When FeCo4Ni3 (space group I4/mmm) is calculated with r2SCAN, the cell volume per atom is 10.8 Å³/atom.

We ran r2SCAN on Mg2Ni4SnSb (space group P4/mmm) and found that its cell volume per atom is 14.2 Å³/atom.

We ran r2SCAN+U on Cu6ThO8 (space group Fm-3m) and found that its cell volume per atom is 14.0 Å³/atom.

When Ti5VGe12 (space group F222) is calculated with r2SCAN, the cell volume per atom is 15.6 Å³/atom.